DFT results

formula & space group & case & theory & on-site force constant of As (softest direction) [eV/Å²] & on-site force constant of As (intermediate direction) [eV/Å²] & on-site force constant of As (stiffest direction) [eV/Å²] \\
\hline
4H-SiC & - & As-on-Si substitution, 4H, Si(k) site, q = +1 & GGA-PBEsol & 27.5 & 27.9 & 27.9 \\
ZnInGaO$_{4}$ & R3m & As-on-Ga substitution, ordered cell, neutral defect & GGA-PBEsol & 12.7 & 14.4 & 15.1 \\